First-principles data

At the DFT-r2SCAN level, Li2ZnW2O8 (P-1) shows an effective mass of electrons at an angle of 13° to [101] of 1.2 mₑ, an electron effective mass m* along a direction tilted 25° from the reciprocal axis a* of 3.0 mₑ and an effective mass of electrons at an angle of 15° to [011] of 12 mₑ.

At the r2SCAN+rVV10 level, Au5Sb4 (I4/m) shows a density of states at the Fermi level of 0.47 per eV per atom.